A (11-20) slab of Sc4PtCu2Al in #166 (4.6 Å film) was studied in PBEsol, where its DOS near EF (about ±0.2 eV) equals 1.086 states/eV per atom.